First-principles data

[the study of doping limits (r2SCAN, against HSE06's band edges)] ZnCd2O3 (#44): n-type doping limit below the conduction band minimum = -2.46 eV, p-type doping limit above the VBM = 0.43 eV